{"compound": "Ge(100)-(2×1), with one Cl on each dimer atom", "system": "etch step (*Ge)GeCl3 → *GeCl + GeCl2(g) (GeCl2 leaving; once the site has reacted with 2 Cl2), 1.28 nm² cell", "method": "r²SCAN+rVV10", "remark": "not checked against measurements; includes the strain of a crowded layer", "reaction energy (to the adsorbed products, before desorption) [eV]": -0.02}